Compound	Functional	Remark	Reaction energy (each species adsorbed separately) [eV]
Langmuir–Hinshelwood step cyclo[CCCHCH(O)CHCH](a) + O(a) → cyclo[CCCHCCH(O)CH](a) + OH(a) over Ir(100)	r²SCAN+rVV10//rev-vdW-DF2	not checked against measurements	0.91